1. InAl4P3As2 [Imm2], -1.2% biaxial strain in the (001) plane: SevenNet-l3i5 (machine-learned potential) strain energy 2.066 meV per atom, direction-averaged in-plane stress σ<sub>ip</sub> (positive for tension) -1.207 GPa
2. Al4NP2As [Pmm2], -1% uniaxial strain along [001]: GFN1-xTB (tight binding) strain energy 0.346 meV per atom, uniaxial tensile stress (negative in compression) -0.594 GPa
3. NbVFe intermetallic [Imma], +2.4% biaxial strain parallel to (010): PET-OMat-S (machine-learned potential) strain energy 11.77 meV per atom, direction-averaged in-plane stress σ<sub>ip</sub> (positive for tension) 5.349 GPa
4. tin oxide (Sn<sub>2</sub>O<sub>3</sub>) [P2<sub>1</sub>/c], -2.25% biaxial strain parallel to (001): r2SCAN+D3(BJ) strain energy 10.06 meV per atom, direction-averaged in-plane stress σ<sub>ip</sub> (positive for tension) -5.261 GPa
5. InAlPAs [P3m1], +4.5% [1-100]/[0001] shear strain: PET-MAD-S 1.6 (machine-learned potential) strain energy 4.114 meV per atom, shearing stress (τ) 1.245 GPa
6. RbCdClBr<sub>2</sub> [P2<sub>1</sub>/m], +1.5% biaxial strain parallel to (001): r2SCAN strain energy 0.984 meV per atom, direction-averaged in-plane stress σ<sub>ip</sub> (positive for tension) 0.314 GPa
7. tin oxide (Sn<sub>3</sub>O<sub>4</sub>) [P2<sub>1</sub>/c], -1% [001] uniaxial strain: r2SCAN+rVV10 strain energy 0.496 meV per atom, uniaxial tensile stress (negative in compression) -0.937 GPa
8. Al<sub>2</sub>PSb [R3m], +2.4% biaxial strain parallel to (0001): LDA strain energy 11.72 meV per atom, direction-averaged in-plane stress σ<sub>ip</sub> (positive for tension) 3.235 GPa
9. 2H-SiC [P63mc], +3% shear strain between [1-100] and [11-20]: TM strain energy 5.691 meV per atom, shearing stress (τ) 5.928 GPa
10. calcium bismuth hafnium oxide (CaBi<sub>2</sub>HfO<sub>6</sub>) [R3], -3.6% biaxial strain parallel to (0001): PBEsol (remark: doubtful: two programs disagree under PBEsol) strain energy 28.46 meV per atom
11. CsCaP [P4/nmm], +1% biaxial strain in the (001) plane: PBEsol strain energy 0.924 meV per atom, direction-averaged in-plane stress σ<sub>ip</sub> (positive for tension) 0.440 GPa
12. Mg2H2O3 [P-3m1], -1% uniaxial strain along [11-20]: r2SCAN+D3(BJ) strain energy 0.541 meV per atom, uniaxial tensile stress (negative in compression) -2.103 GPa